Computed values

| Compound | Space group | System | Theory | Result |
|---|---|---|---|---|
| Ca$_{2}$OP$_{2}$Sr$_{2}$ | I4/mmm | (103) surface plane, half a layer of Sr$_{2}$Ca termination above P | r2SCAN | Δz of surface Sr (positive away from the slab center) -0.49 Å; Δz of surface Ca (positive away from the slab center) -0.38 Å |
| Ag$_{6}$F$_{12}$V | R-3 | (10-11) surface plane, AgF$_{2}$ termination above Ag | r2SCAN | Δz of surface F (positive away from the slab center) -0.15 Å; Δz of surface Ag (positive away from the slab center) -0.16 Å |
| C49 Si$_{2}$Zr | - | (001) surface plane, Si2Zr termination above Si2Zr | r2SCAN | Δz of surface Zr (positive away from the slab center) -0.07 Å |
| Mn(H$_{2}$PO$_{4}$)$_{2}$·2H$_{2}$O | P2$_{1}$/c | (011) surface plane, half a layer of H$_{4}$O$_{2}$ termination above O, PO, H, HO, O, half a layer of H$_{4}$O$_{2}$ and H | r²SCAN+U+rVV10 | Δz of surface O (positive away from the slab center) -0.78 Å |